Computed values

orthorhombic lanthanum lutetium oxide by r²SCAN -> theoretical density 8.16 g cm⁻³, decomposition energy (negative if stable) -10 meV/atom, E_coh 7.11 eV atom⁻¹
Ge3 Pd1 Y3 (Imm2, orthorhombic) by r²SCAN -> theoretical density 6.33 g cm⁻³, decomposition energy (negative if stable) 77 meV/atom, E_coh 4.95 eV atom⁻¹, DOS at EF 0.62 per eV per atom